Simulation summary

TaSbO5 (I4mm) was studied in DFT-PBEsol, where its volume equals 18.4 Å³/atom.
CuPt-ordered InSb0.5As0.5 was studied in DFT (LDA), where its volume equals 30.9 Å³/atom.
Within DFT-r2SCAN, cubic PtSiV (F-43m) is found to have a volume of 16.2 Å³/atom.
rhombohedral C5Si3Ti2 (R3m) ((0001) in-plane biaxial strain of -1.5%) was studied in DFT-PBE, where its volume equals 11.3 Å³/atom.